Within DFT-r2SCAN, tetragonal Cu₃Ir₂ in P4/nmm is found to have an incompressibility of 222 GPa.
orthorhombic BaGeC in Immm was studied in DFT-r2SCAN, where its incompressibility equals 53 GPa.
rhombohedral HfGaSe₃ in R3̄ was studied in r2SCAN+D4, where its incompressibility equals 33 GPa.
Within DFT-r2SCAN, tetragonal AgCu₂Hf₃ in P4/nmm is found to have an incompressibility of 131 GPa.